crystal & system & functional & shortest bond length O-Mg [Å] & longest bond length O-Mg [Å] & bond length O-Si (to the adsorbate) [Å] \\
\hline
pristine MgO (100) facet & surface O atom (bonded to 4 Mg, and to Si of the adsorbate; 0.3 Å above the adsorbate-free surface's top heavy atom) beside intact adsorbed SiH2I2, coverage = 0.71/nm2 & r2SCAN+rVV10 & 2.23 & 2.27 & 1.69 \\